PBEsol at r2SCAN's lattice predicts that a F interstitial defect neighboring Sn substituting for Ge in zinc-blende SiGe (an ordered alloy, charge -1, C3v symmetry, local vibrational mode: the 2nd highest of 3, in a phonon gap) (remark: its lab check passed, but had no case like this; may depend on the cell's size and k-points) has a harmonic wavenumber of 262 cm-1.
r2SCAN+rVV10 gives the band of the O-H stretch of weakly hydrogen-bonded OH bonded to Si (the higher in wavenumber of 2 such; one mode per cell) at the reacting site before the step O-HfI3* + H2S → O-HfI2(SH)* + HI (earlier: HfI4 binds at O-H and loses I as HI) on α-cristobalite SiO2(101) surface with 4.9 single silanol groups per nm² (supercell cross-section 1.6 nm²) (remark: such values missed their lab check in r2SCAN+rVV10) a harmonic wavenumber of 3782 cm-1 and a harmonic frequency ω of the deuterated analog (D for H) of 2755 cm-1.
r2SCAN gives Si substituting for Al neighboring Li substituting for Al in 2H-AlN (charge 0, C1 symmetry, local vibrational mode: the highest of 2, mainly a stretch of N-Si) (remark: may lie within the host's longitudinal optical band) a harmonic wavenumber of 921 cm-1 and an ω_harm (defect ²⁸Si → ³⁰Si) of 915 cm-1.
HSE06 at r2SCAN's lattice gives C substituting for O neighboring C substituting for O in polar orthorhombic HfO2 [Pca2_1] (charge -1, at a 4-fold site of O, C1 symmetry, local vibrational mode: the 2nd highest of 2, an asymmetric Hf-C-Hf stretch) (remark: its lab check passed, but had no case like this; may lie within the host's longitudinal optical band) a harmonic wavenumber of 832 cm-1.
r2SCAN+rVV10 gives a gain peak (mostly the antisymmetric C-H stretch of CH3 bonded to Si) in the infrared difference spectrum (after less before, reacting groups only, field normal to the surface, 20 cm-1 line width) of the step SiMe2(NMe2)2 → SiMe2(NMe2)* + NMe2* on clean alpha-Al2O3 (0001) (supercell cross-section 1.4 nm²) (remark: such values missed their lab check in r2SCAN+rVV10; other bonds also changed, which the equation doesn't show; the product may have lower forms) a harmonic wavenumber of 3127 cm-1.
r2SCAN+rVV10 predicts that the band of the umbrella of CH3 bonded to three Mo (mixed with the antisymmetric deformation of CH3 bonded to three Mo; one mode per cell) at the reacting site after the step OMe* → O* + CH3* (earlier: OMe is adsorbed alone) on adsorbate-free Mo(110) (supercell cross-section 1.1 nm²) (remark: such values missed their lab check in r2SCAN+rVV10; the product may have lower forms) has a harmonic wavenumber of 1294 cm-1 and a harmonic frequency ω of the deuterated analog (D for H) of 966 cm-1.
PBEsol gives the band of the antisymmetric N-C stretch of CH3 bonded to N (mixed with the rock of CH3 bonded to N; the lower in wavenumber of 2 such; one mode per cell) at the reacting site after the step Hf(NMe2)4 → Hf(NMe2)3* + NMe2* on Ru(0001), with a quarter layer of O in hcp hollows (2×2) (1.0 nm² cell) (remark: such values missed their lab check in r2SCAN+rVV10; the product may have lower forms) a harmonic wavenumber of 1011 cm-1.
rev-vdW-DF2 predicts that the band of the C-H stretch of CH3 bonded to N (the higher in wavenumber of 2 such; one mode per cell) at the reacting site after the step N-H* + Hf(NMe2)4 → N-Hf(NMe2)3* + HNMe2 on β-phase Si3N4 (10-10) surface with areal densities of 4.5 NH2/nm² and 4.5 NH/nm² (supercell cross-section 1.3 nm²) (remark: such values missed their lab check in r2SCAN+rVV10; the product may have lower forms) has a harmonic wavenumber of 2990 cm-1.
r2SCAN+rVV10 predicts that the band of the rock of CH3 bonded to N (mixed with the antisymmetric N-C stretch of CH3 bonded to N; the 2nd highest in wavenumber of 3 such; 4 modes per cell) at the reacting site after the step Si-H* + Hf(NMe2)4 → Si-Hf(NMe2)3* + HNMe2 on (0001)-oriented SiC (4H polytype) with one hydrogen atom bonded to each uppermost silicon atom (supercell cross-section 1.0 nm²) (remark: the product may have lower forms) has an intensity-weighted ⟨ν̃_harm⟩ of 1141 cm-1 and a harmonic frequency ω of the deuterated analog (D for H) of 947 cm-1.
rev-vdW-DF2 predicts that the band of the Sn-H stretch of SnH bonded to three Si (one mode per cell) at the reacting site after the step AsH3(g) → AsH2* + H* (at the two atoms of one dimer (bare Si and bare Sn)) on pristine Si(001)(2×1) (supercell cross-section 2.4 nm²) (remark: the product may have lower forms) has a harmonic wavenumber of 1783 cm-1.
PBEsol predicts that the band of the bend of OH bonded to Ga and In (mixed with the Hf-O stretch of OH bonded to Hf and In; the lower in wavenumber of 2 such; one mode per cell) at the reacting site before the step O-H* + O-HfCl3* → (O)2HfCl2* + HCl (earlier: HfCl4 binds at O-H and loses Cl as HCl) on amorphous InGaZnO4 with 6.9 OH/nm² (supercell cross-section 1.2 nm²) (remark: such values missed their lab check in r2SCAN+rVV10; one small patch, and a learned potential made the glass) has a harmonic wavenumber of 574 cm-1.
r2SCAN+rVV10 gives the band of the rock of CH3 bonded to N (the lower in wavenumber of 2 such; 3 modes per cell) at the reacting site after the step SiMe3(NMe2) → SiMe3* + NMe2* on bare GaAs(110) (supercell cross-section 1.4 nm²) (remark: the product may have lower forms) an intensity-weighted ⟨ν̃_harm⟩ of 1107 cm-1 and a harmonic frequency ω of the deuterated analog (D for H) of 865 cm-1.
r2SCAN+rVV10 predicts that the band of the symmetric Mo-F stretch of F bonded to Mo and W (mixed with the W-F stretch of F bonded to Mo and W; one mode per cell) at the reacting site after the step MoF6 → MoF5* + F* on adsorbate-free W(110) (supercell cross-section 1.1 nm²) (remark: such values missed their lab check in r2SCAN+rVV10; the product may have lower forms) has a harmonic wavenumber of 358 cm-1.